Computed values

We ran PET-OMat-S (machine-learned potential) on Rh3NiCu2 (P4mm) and found that its minimum optical phonon frequency ω_min at the Γ point (imaginary modes negative) is 89.14 cm-1.

We ran GGA-PBEsol on Ga12AuPtSr2 (#139) and found that its minimum optical phonon frequency ω_min at the Γ point (imaginary modes negative) is 55.66 cm-1.

We ran MACE-MPA-0 (machine-learned potential) on In2Cd2AuIr (#123) and found that its minimum optical phonon frequency ω_min at the Γ point (imaginary modes negative) is 14.67 cm-1.

We ran PET-MAD-S 1.6 (machine-learned potential) on Hg2Au5Mg (#139) and found that its minimum optical phonon frequency ω_min at the Γ point (imaginary modes negative) is 27.21 cm-1.

We ran rVV10 on SnTi2MoS8 (#156) and found that its minimum optical phonon frequency ω_min at the Γ point (imaginary modes negative) is 17.12 cm-1.

When Pt2Co5Ir (#38) is calculated with MACE-MPA-0 (machine-learned potential), the minimum optical phonon frequency ω_min at the Γ point (imaginary modes negative) is 75.75 cm-1.

When ZrPd7Pt (Imm2) is calculated with PET-OMat-S (machine-learned potential), the minimum optical phonon frequency ω_min at the Γ point (imaginary modes negative) is 106.3 cm-1.

When Sn2AuPt9 (#123) is calculated with r²SCAN, the minimum optical phonon frequency ω_min at the Γ point (imaginary modes negative) is 42.91 cm-1.

We ran PET-OMat-S (machine-learned potential) on ordered HgSe0.8Te0.2 (#71) and found that its minimum optical phonon frequency ω_min at the Γ point (imaginary modes negative) is -81.51 cm-1.

When La2PdZnSb2O2 (P-4m2) is calculated with MACE-MPA-0 (machine-learned potential), the minimum optical phonon frequency ω_min at the Γ point (imaginary modes negative) is 53.98 cm-1.

We ran PET-OMAD-S (machine-learned potential) on Zn4S2SeTe (Pm) and found that its minimum optical phonon frequency ω_min at the Γ point (imaginary modes negative) is 45.68 cm-1.

We ran PET-OMAD-S (machine-learned potential) on Ag2ZnS2 (P21/c) and found that its minimum optical phonon frequency ω_min at the Γ point (imaginary modes negative) is -30.33 cm-1.